## Ruddlesden-Popper dibarium stannate in I4/mmm
G0W0 with the Bethe-Salpeter equation (from r2SCAN) results
lowest direct exciton energy (G0W0+BSE): 4.80 eV
calculated exciton binding energy included in the optical gap: 0.38 eV

## scheelite hafnium germanate
G0W0 with the Bethe-Salpeter equation (from r2SCAN) results
lowest direct exciton energy (G0W0+BSE): 6.45 eV
calculated exciton binding energy included in the optical gap: 0.59 eV

## clinopyroxene magnesium metagermanate in C2/c
G0W0 with the Bethe-Salpeter equation (from r2SCAN) results
lowest direct exciton energy (G0W0+BSE): 5.44 eV
calculated exciton binding energy included in the optical gap: 0.52 eV

## monoclinic aluminum orthoniobate
G0W0 with the Bethe-Salpeter equation (from r2SCAN) results
lowest direct exciton energy (G0W0+BSE): 4.91 eV
calculated exciton binding energy included in the optical gap: 1.24 eV

## chalcopyrite MgSnAs2
G0W0 with the Wannier-Mott model (from r2SCAN) results
lowest direct exciton energy (G0W0+BSE): 1.48 eV

## RbSbB2O6 in Pmn21
G0W0 with the Bethe-Salpeter equation (from r2SCAN) results
lowest direct exciton energy (G0W0+BSE): 5.80 eV
calculated exciton binding energy included in the optical gap: 1.06 eV

## cristobalite-type phosphoryl nitride in I212121
G0W0 with the Bethe-Salpeter equation (from r2SCAN) results
lowest direct exciton energy (G0W0+BSE): 7.50 eV
calculated exciton binding energy included in the optical gap: 1.09 eV

## cubic dimagnesium silicide
G0W0 with the Wannier-Mott model (from r2SCAN) results
remark: with the binding by the Wannier-Mott model
lowest direct exciton energy (G0W0+BSE): 2.66 eV

## CdI2-type silicon(IV) sulfide in P-3m1
G0W0 with the Bethe-Salpeter equation (from r2SCAN) results
lowest direct exciton energy (G0W0+BSE): 3.11 eV
calculated exciton binding energy included in the optical gap: 0.21 eV

## dithiobiurea in C2/c
G0W0 with the Bethe-Salpeter equation (from r2SCAN) results
lowest direct exciton energy (G0W0+BSE): 4.28 eV
calculated exciton binding energy included in the optical gap: 1.88 eV

## Lu2O2(O2) in C2/m
G0W0 with the Bethe-Salpeter equation (from r2SCAN) results
lowest direct exciton energy (G0W0+BSE): 4.99 eV
calculated exciton binding energy included in the optical gap: 1.54 eV

## lanthanum oxytelluride in I4/mmm
G0W0 with the Bethe-Salpeter equation (from r2SCAN) results
lowest direct exciton energy (G0W0+BSE): 3.68 eV
calculated exciton binding energy included in the optical gap: 0.24 eV